Computed values

the reaction CH2C(C)CC(CH)CH2* + O* → CH2C(C)CC(CH)CH* + OH* on Ru(10-15) was studied in optB88-vdW//rev-vdW-DF2 (remark: the same calculation in rev-vdW-DF2 missed its lab check), where its activation barrier from the separately adsorbed reactants equals 1.84 eV.

the surface step CHC(CF₃)O* + O* → CC(CF₃)O* + OH* on the (211) face of rhodium was studied in RPBE//rev-vdW-DF2, where its activation barrier from the separately adsorbed reactants equals 1.04 eV.

the surface step MoH₂* + H* → MoH* + H₂* on the (321) face of molybdenum was studied in rev-vdW-DF2 (remark: this method missed its lab check; only an estimate, as no saddle converged), where its activation barrier from the separately adsorbed reactants equals 1.18 eV.

the reaction Ir(hfac)* + O* → Ir* + CF3C(O)2CHC(CF3)O* on Ir(211) (hfac: hexafluoroacetylacetonate) was studied in optB88-vdW//rev-vdW-DF2 (remark: the same calculation in rev-vdW-DF2 missed its lab check; the barrier may be too low, as DFT didn't follow the whole path; a much lower path may exist), where its activation barrier from the separately adsorbed reactants equals 1.98 eV.